Computed values

r²SCAN gives Sn2AlY5 (Cmcm) a transport spin polarization (negative if minority spins dominate) of 0.0 %, a smallest unscreened plasma frequency for any polarisation direction of 0.93 eV, a free-carrier plasma frequency along the direction where it is highest of 1.20 eV, a ρ0λ of 70.8 10⁻¹⁶ Ω m², a minimum ρλ over the transport axes of 59.8 10⁻¹⁶ Ω m² and a resistivity × electron MFP, worst axis of 89.5 10⁻¹⁶ Ω m².